Simulation summary

According to HSE06@PBE, rhombohedral PbBrI (R3m, No. 160) ((0001) plane strained biaxially by +1.2%) has a calculated Eg of 3.1 eV.
At the PET-OMat-S (machine-learned potential) level, hexagonal Nb5As6 (P63/mcm, No. 193) shows an atomic volume of 19 Å^3/atom.
At the GW (G₀W₀@PBE) level, Al4SeS3 (P3m1) (on the lattice of Ga4SeS3) shows a calculated direct band gap of 3.261 eV.
At the r2SCAN level, a sheet of In2SeS (remark: doubtful) shows an electron affinity (EA) of 4.3 eV.
At the PBEsol level, osbornite (TiN) shows a density of states N(E) averaged over approximately EF ± 0.2 eV of 0.400 states/eV per atom and an average vF of 7.391 10⁵ m/s.
According to r2SCAN, CuO (P63mc) (remark: doubtful: it includes the strain energy of another functional's geometry) has a heat of formation of -0.6 eV/atom. Measurements on CuO (monoclinic, C2/c) find a formation enthalpy of -155 kJ/mol (298 K).
According to LDA, CsCl-type RuAl (-4.5% axial strain along [001] at fixed cross-section) has a density of states N(E) averaged over approximately EF ± 0.2 eV of 0.707 states/eV per atom, an average vF of 6.063 10⁵ m/s, an E(ε) − E(0) of 31.64 meV atom⁻¹ and a stress along the uniaxial loading direction (positive for tension) of -18.85 GPa.
At the PBEsol level, trigonal Al2AsSb (P3m1, No. 156) shows an isotropic aggregate VS of 2.828 km s⁻¹ and a Debye temperature (elastic) of 316.9 K.
At the HSE06 level, orthorhombic Ca2TiSnO6 (Pmm2, No. 25) shows a calculated direct band gap of 4.854 eV.
According to PET-OMAD-S (machine-learned potential), GaBP2 (P-4m2) (remark: without LO-TO splitting) has a highest Γ-point phonon frequency of 663 cm-1.
At the WC level, Al3As2Sb (Cm) (remark: doubtful) shows a conduction-band effective mass of 0.31 m_0.
According to PET-MAD-S 1.6 (machine-learned potential), trigonal Ga3AlN4 (P3m1, No. 156) ((0001) plane strained biaxially by +1%) (remark: without LO-TO splitting) has a highest Γ-point phonon frequency of 760 cm-1.